| Crystal | Symmetry | Case | Method | Remark | Result |
|---|---|---|---|---|---|
| Cs6Tl2YTe4F23 (110) surface | P2/m, #10 | - | band alignment in G0W0 (on r²SCAN's bands) | from the mean of two faces 0.3 eV apart; a learned potential puts a cut that couldn't be used 0.14 J/m² lower; the crystal distorts in a learned potential | ionisation energy by G0W0 at the most stable face 6.40 eV; electron affinity by G0W0 1.20 eV |
| La3Y2Al3O12 (110) surface | Ia-3d, #230 | - | r²SCAN | - | ionization energy 4.15 eV |
| Ni8In7SnO24 | R3 | - | r²SCAN | - | largest atomic moment 1.36 μB; magnetisation 0.25 T; size of the spin polarisation at Fermi level 100 %; lead of parallel spins over the best other order 12 meV per magnetic atom |
| V2FePd3 | P4/mmm | no spin | r²SCAN | - | shear modulus 72.6 GPa; Young's modulus 196 GPa |
| CuBe2ScO4 (11-20) surface | P-3m1, #164 | - | r²SCAN | - | surface energy 0.67 J/m² |
| Mo5O12 | Ia-3d | - | r²SCAN+U, with faces that a learned potential relaxed and DFT didn't | - | formation energy of a 5 nm particle, from slabs that a learned potential relaxed and DFT didn't -1.827 eV per atom |
| Cd2GeSiP4 | I-4, #82 | point defect In(Cd) | the study of a defect (r²SCAN, against HSE06's band edges, with one trapped carrier's self-interaction removed) | - | defect's formation energy in mid-gap, under the growth that favours it 0.28 eV |
| Ba4Zn5As4O3 | C2221 | (021) surface, another cut | r²SCAN+rVV10 | - | surface energy 0.87 J/m² |
| Re3GeAs6 | I4/mmm, #139 | - | HSE | - | computed band gap 0.57 eV |
| Ni5Ta11O32 (113) surface | Cmmm, #65 | - | r²SCAN | perhaps lowered by a distortion | surface energy 1.44 J/m² |
| Bi7Se11 (0001) surface | R-3m, #166 | - | optB88-vdW | - | surface energy 0.18 J/m² |
| Ir2GeSi | P21, #4 | - | r²SCAN | - | magnetic moment 0.00 μB per atom |
| o-silicon diphosphide | Pnma, #62 | - | the study of doping limits (r²SCAN+rVV10, against HSE06's band edges) | - | p-type doping limit above the valence-band top 0.28 eV; n-type doping limit below the conduction-band bottom -0.65 eV; lower doping limit -0.65 eV |
| Sr3PoO6 | P21/c, #14 | - | r²SCAN | - | density 5.98 g/cm³; energy above competing phases -117 meV/atom; cohesive energy 4.79 eV/atom |
| NaIr3GaAl2 (001) surface | P4/nmm, #129 | - | r²SCAN+rVV10 | - | work function 2.04 eV |
| SrLa2O4 | R-3m, #166 | - | r²SCAN+rVV10 | - | magnetic moment 0.00 μB per atom |
| Li4MgCd2ZnTe4Br4 | Pmc21, #26 | - | r²SCAN | - | magnetic moment 0.00 μB per atom |
| Sr3SiO5 (tristrontium silicate) | I4/mcm, #140 | - | r²SCAN | - | density 4.83 g/cm³; energy above competing phases 11 meV/atom; cohesive energy 5.91 eV/atom |
| FeRuIrGe | P4/nmm | (100) surface | r²SCAN | - | surface energy 1.48 J/m² |
| Cs2Sc3MgIr8Al2Ge2 | I4/mmm, #139 | - | r²SCAN+rVV10 | - | volume 19.1 Å³ per atom |
| V2W2O11 | P-1, #2 | - | r²SCAN+D4 | - | magnetic moment 0.00 μB per atom |
| Lu6Zr13N20 | R-3m, #166 | - | r²SCAN | - | volume 12.5 Å³ per atom |
| LiAc2AgO4 | P4/mmm, #123 | - | r²SCAN | - | volume 16.1 Å³ per atom |
| YAgHfSe4 (210) surface | P4122, #91 | - | r²SCAN | - | surface energy 0.64 J/m² |